Calculated properties

Calculations on a (100)-oriented surface of TiNbO4 [Cmmm] (film thickness 9.9 Å) with vdW-DF yield a calculated energy band gap of 0.0 eV.

Calculations on HfGe2Si3N8 [Pm] with HSE06@PBE yield a calculated energy band gap of 4.0 eV.

Calculations on a (010)-oriented surface of Ge2Sc2Se2Te3 [Cm] (film thickness 8.5 Å) with HSE yield a calculated energy band gap of 1.6 eV.

With LDA, we obtain for the (010) surface of GeSi2N4 [P21/m] (5.9 Å film) a calculated energy band gap of 1.6 eV.

Calculations on TiGeN2O [Cc] with revPBE yield a calculated energy band gap of 2.7 eV.

With LDA, we obtain for TiMoAl6 [C2/m] a calculated energy band gap of 0.0 eV.

With HSE, we obtain for a (111) film of calcium fluoride (about 9 Å thick, with bromine in place of the outermost fluorine) a calculated energy band gap of 5.4 eV.

Calculations on TiCd [P4/nmm] with GGA-PBEsol yield a calculated energy band gap of 0.0 eV.

With HSE06@PBE, we obtain for a sheet of InGaSe2 [Cm] (1 layer) a calculated energy band gap of 2.6 eV.

Calculations on the (010) surface of GeSi3 [P21/m] (3.9 Å film, hydrogen-capped) with HSE yield a calculated energy band gap of 3.6 eV.

With HSE06@PBE, we obtain for Ba3SrSi4N8 [Cm] a calculated energy band gap of 4.2 eV.

With GGA-PBE, we obtain for a sheet of Sn3PbO4 a calculated energy band gap of 2.8 eV.